Calculated properties

## UGeS in P4/nmm, (100) surface, half a layer of UGeS termination above UGeS
r²SCAN results
outward relaxation of surface U atoms relative to the slab center: -0.11 Å
outward relaxation of surface Ge atoms relative to the slab center: -0.10 Å
outward relaxation of surface S atoms relative to the slab center: 0.03 Å